Crystal; Space group; System; Theory; Remark; Result
sodium tetraiodoaluminate(100) surface; I-4; 10.7 Å slab; DFT (LDA); -; ionization potential 6.63 eV
Sc5Pt4Zn; P4/mmm; palladium-on-platinum substitution (next to 5 Pt, 8 Sc and 1 Zn), 1-in-16 replacement; DFT-r2SCAN; -; "lattice constant a 3.352 Å; lattice constant c 15.87 Å; mean distance from the doped site to its 14 nearest neighbours 3.040 Å; change in volume per atom 0.055 %"
Ga2Al2PSbAs2; Pm; -; PET-OMat-S (machine-learned potential); -; energy of formation -0.34 eV per atom
NbV5Mo2; I4/mmm; neutral vacant niobium site, 32-atom supercell; DFT-r2SCAN; -; density of states within about 0.4 eV of the Fermi level 1.262 states/eV per atom
HgZnSeTe; Pmn21; -; DFT-PBEsol; -; volume 27.9 Å³ per atom
barium cuprate(10-10) surface; P3121; 16.3 Å slab; DFT-HSE06; doubtful: it includes the strain energy of another functional's geometry; surface energy 0.46 J/m²
Zr2TiPd2Ni2As4; P1; neutral nickel antisite on the zirconium site (11-fold site), 33-atom cell, μ_i = μ_i(pure element); r2SCAN+rVV10; -; defect formation energy 3.56 eV
YPt3As; I4mm; Au substituting for Pt (8-fold site), 1 in 15; PET-OMat-S (machine-learned potential); -; substitution energy 0.90 eV
HfTiSe3Te; Pm; neutral vacant selenium site (site 1 of 3), 24-atom supercell; rVV10; -; density of states within about 0.4 eV of the Fermi level 0.508 states/eV per atom
δ-WN; P-6m2; As substituting for N, 1 in 18; DFT-r2SCAN; -; "lattice constant a 2.898 Å; lattice constant c 2.915 Å; mean distance from the doped site to its 6 nearest neighbours 2.411 Å; change in volume per atom 4.077 %"
Hf4AuS8; I-4m2; neutral vacant sulfur site (4-fold site), 26-atom supercell; DFT-PBEsol; -; density of states within about 0.4 eV of the Fermi level 0.314 states/eV per atom
V2CuAu3; Pm; -; PET-OMat-S (machine-learned potential); -; "shear modulus (Hill average) 38.95 GPa; Young's modulus (Hill average) 105.3 GPa; highest zone-centre vibration of the computed cell 207.8 cm⁻¹; Poisson's ratio (Hill average) 0.351; longitudinal speed of sound in a polycrystal 3.552 km/s; transverse speed of sound in a polycrystal 1.701 km/s"
CrCo3; P4/mmm; neutral Cr vacancy, 32-atom cell; r2SCAN+rVV10; doubtful; "density of states within about 0.4 eV of the Fermi level 0.867 states/eV per atom; spin polarisation near the Fermi level -33.88 %; net spin moment of the cell 43.84 μB; largest spin moment on one atom 2.748 μB"
Mg3In2Ga; -; (010) film, about 14 Å thick ({110} on the underlying tetragonal axes), with Al for the outermost Ga; HISS; -; work function 3.93 eV
TaWMo2Se8; Imm2; niobium-on-molybdenum substitution, 1-in-4 replacement; HSE06+D3(BJ); doubtful: the cells may differ in a second way, such as a distortion that only some of them made, so their differences needn't come from the stated change; density of states within about 0.4 eV of the Fermi level 0.290 states/eV per atom
germania(001) surface; C2/m; 6.0 Å slab; r2SCAN+rVV10; -; ionization potential 8.75 eV
CaLaAgTe3(010) surface; P21/m; 4.3 Å slab; DFT-HSE06; -; calculated band gap 2.46 eV
W3CrB4(100) surface; Imm2; 4.6 Å slab; DFT-r2SCAN; -; surface energy 3.70 J/m²
TaNiSi; R-3m; germanium-on-silicon substitution, 1-in-8 replacement; DFT-r2SCAN; -; "lattice constant a 3.880 Å; lattice constant c 20.89 Å; mean distance from the doped site to its 4 nearest neighbours 2.375 Å; change in volume per atom 0.751 %"
Ga3Al4As7; I-4m2; indium-on-gallium substitution (site 1 of 2), 1-in-6 replacement; DFT-HSE06; doubtful: it includes the strain energy of another functional's geometry; substitution energy 0.34 eV
Cs4Co2SeS3F2; Cm; -; PET-OMat-S (machine-learned potential); -; "highest zone-centre vibration of the computed cell 485.6 cm⁻¹; energy of mixing from Cs2CoS2F and Cs2CoSe2F in the P-3m1 structure 2.873 meV/atom"
SrMg2H6; P-31m; gold-on-magnesium substitution, 1-in-6 replacement; r2SCAN+D4; doubtful: it includes the strain energy of another functional's geometry; substitution energy 2.55 eV
Pb4SeTeS2; Cmmm; -; B1WC; doubtful: it includes the strain energy of another functional's geometry; energy of mixing from Pb4SeTe3 and Pb4SeS3 in the Cmmm structure 42.34 meV/atom
ordered GeTe0.5Se0.5; P4/mmm; -; LDA (VWN); doubtful: it includes the strain energy of another functional's geometry; energy of mixing from GeTe and GeSe in the Fm-3m structure 35.37 meV/atom